DFT-r2SCAN predicts that substitutional W on the Hf site next to substitutional Si on the Hf site in monoclinic HfO$_2$ (space group P2$_1$/c) (in the q = +2 charge state) has a QTAIM charge of a single Hf atom 4.5 Å away from the defect centre of 2.66 e and a QTAIM charge of a single Hf atom 4.6 Å away from the defect centre of 2.66 e.